| compound | case | functional | remark | result |
|---|---|---|---|---|
| OH-terminated amorphous InGaZnO4 (6.9 OH nm⁻²) | surface O atom (bonded to H and In, and to Al of the adsorbate; 0.4 Å above the adsorbate-free surface's top heavy atom) beside the adsorbed product of the step O-H* + AlMe3 → O-AlMe2* + CH4, coverage = 0.86/nm2 | PBEsol ΔSCF on r2SCAN+rVV10 geometries | its lab check passed, but had no case like this; one small patch, and a learned potential made the glass; the surface is metastable, as it has a lower form; the product may have lower forms | O 1s core-level binding energy (CLBE, from the surface's pre-adsorption vacuum level, aligned to one measured peak) 536.80 eV; XPS chemical shift of O 1s from the substrate component 2.15 eV |
| bare m-HfO2(001) surface | O atom (in C5H7O2; bonded to C, and to 2 Hf of the surface) of reacted acetylacetone (enol) (split into C5H7O2 (on Hf) and H (on O)), coverage = 0.95/nm2 | PBEsol ΔSCF on r2SCAN+rVV10 geometries | its lab check passed, but had no case like this; the surface is metastable, as it has a lower form; other products may be lower | O 1s core-level binding energy (CLBE, from the surface's pre-adsorption vacuum level, aligned to one measured peak) 538.31 eV; XPS chemical shift of O 1s from the substrate component 2.13 eV |
| OH-terminated amorphous SiO2 (4.1 OH nm⁻²) | O atom (in a molecule with no bond to the surface; bonded to H and C; donating an H bond to O) of intact adsorbed acetic acid, coverage = 0.69/nm2 | r2SCAN ΔSCF on r2SCAN+rVV10 geometries | its lab check passed, but had no case like this; one small patch, and a learned potential made the glass; the surface is metastable, as it has a lower form | O 1s core-level binding energy (CLBE, from the surface's pre-adsorption vacuum level, aligned to one measured peak) 539.69 eV; XPS chemical shift of O 1s from the substrate component 1.48 eV; initial-state contribution to the O 1s core-level shift relative to the substrate peak 1.04 eV; final-state component of the O 1s CLS (referenced to the substrate line) 0.44 eV |
| clean α-Al2O3(0001) | O atom (in C2H3O2; bonded to C, and to Al of the surface) of reacted acetic acid (split into C2H3O2 (on Al) and H (on O)), coverage = 0.73/nm2 | r2SCAN ΔSCF on r2SCAN+rVV10 geometries | other products may be lower | O 1s core-level binding energy (CLBE, from the surface's pre-adsorption vacuum level, aligned to one measured peak) 537.59 eV; XPS chemical shift of O 1s from the substrate component 2.25 eV; initial-state contribution to the O 1s core-level shift relative to the substrate peak 1.43 eV; final-state component of the O 1s CLS (referenced to the substrate line) 0.82 eV |